Mo₄Se₄TeS₃ (Cm), ε_[100] = +3%, uniaxial by PBE0 => calculated direct band gap 2.268 eV
Ni2InBi (Pmm2), at 4 GPa by DFT-PBEsol => a-axis length 3.546 Å, unit-cell edge length b 3.547 Å, c-axis length 5.318 Å, crystallographic density Dx 10.95 g/cm³, mean nearest-neighbour distance 2.519 Å